DFT results

- Ba2PtCu (P2_1/m): PET-OMAD-S (machine-learned potential) bulk modulus 33 GPa